Simulation summary

When Sr2MgAg2 in C2/c, #15 is calculated with revTPSS, the enthalpy of formation is -0.19 eV per atom. When CuZn3InS5 in C2221, #20 is calculated with r²SCAN+rVV10, the enthalpy of formation is -0.83 eV per atom. When layered perovskite Ca3Ti2O7 is calculated with r2SCAN, the enthalpy of formation is -3.42 eV per atom. When Ca3Ti2O7 (Cmc21) is measured, the formation enthalpy is -3950.5 kJ/mol, or -3.412 eV/atom (298 K). We ran r2SCAN on Li5Ga4 in P-3m1 and found that its enthalpy of formation is -0.37 eV per atom. We ran r2SCAN on Mn15Ni16Pd in Fm-3m, #225 and found that its enthalpy of formation is -0.28 eV per atom. We ran PBEsol on CuGe64 in R-3m and found that its enthalpy of formation is 0.03 eV per atom. We ran r²SCAN+rVV10 on CdAl4As4Se in R3m and found that its enthalpy of formation is -0.62 eV per atom. We ran r²SCAN+rVV10 on Y5Sb4Se in Immm, #71 and found that its enthalpy of formation is -1.55 eV per atom.